Calculated properties

formula; space group; case; theory; remark; result
orthorhombic MgNi6AsP3; Amm2; -; r2SCAN-L; doubtful: it includes the strain energy of another functional's geometry; formation energy -0.44 eV/atom
Cu7Zn2; P-62m; -; HSE06; doubtful: it includes the strain energy of another functional's geometry; formation energy -0.02 eV/atom
rhombohedral RbNbCl6; R-3; -; AM05; doubtful; hole mass (harmonic mean over directions) 2.542 m_e
tetragonal Zr5RuCo4; P4/mmm; -; r2SCAN; -; "density of states within about 0.2 eV of the Fermi level 0.517 states/eV per atom; spin polarisation near the Fermi level 59.23 %; largest spin moment on one atom 1.482 μB"
cubic ZrNi4Ga; F-43m; Zr_{Ni}^{0}, 24-atom host supercell, chemical potentials taken from the elemental phases; PBEsol; -; formation energy 1.30 eV
monoclinic Cu4In; C2/c; -; LDA; -; density of states within about 0.4 eV of the Fermi level 0.290 states/eV per atom
trigonal Pd2AuTe6; P-31m; (10-10) surface plane, film thickness 12.3 Å; r2SCAN; -; density of states within about 0.2 eV of the Fermi level 0.492 states/eV per atom
hexagonal Hf2Zr7; P-62m; -; PBEsol; -; volume 22.2 Å³/atom
monoclinic Ti2BrCl3I2; Pm; -; rev-vdW-DF2; -; volume 28.8 Å³/atom
orthorhombic Fe3Ga2SiGe3; Cmcm; -; HSE06; doubtful: it includes the strain energy of another functional's geometry; formation energy 0.32 eV/atom
tetragonal Mg5AgIn4; P4/mmm; -; r2SCAN; -; volume 21.8 Å³/atom
Au12Ag3Al; P4/mmm; Hg substituting for Au (site 2 of 5), 1 in 24; r2SCAN; -; substitution energy 0.70 eV